Calculated properties

compound, symmetry, case, functional, remark, formation energy [eV]
trigonal NbMo3Se6Te2, P3m1, "neutral Se self-interstitial (Se_i), 36-atom cell, chemical potentials of the pure elements", rev-vdW-DF2, doubtful: it includes the strain energy of another functional's geometry, 1.4
rhombohedral Cd5Zn3Se2Te6, R3m, "neutral Cd vacancy defect (VCd) (site 1 of 5), 48-atom cell, chemical potentials of the pure elements", PBEsol, -, 1.9